Simulation summary

compound; case; functional; remark; log10 of the zero-point-corrected forward rate per second (at 125 °C); log10 of the zero-point-corrected forward rate per second (at 400 °C); log10 of the zero-point-corrected reverse rate per second (at 125 °C); log10 of the zero-point-corrected reverse rate per second (at 400 °C)
an O vacancy near the interface of HfSiO4 on Si(001); 7.1 Å into the amorphous HfSiO4 from interface 1, the upper (001) face of Si against HfSiO4, total charge 0, reaction: the O vacancy + H2 → 2 H on its cations; HSE06 + transition-state theory with a kT/h prefactor; "one path at one site in one model; not checked against measurements"; 4.7; 8.3; -1.1; 4.9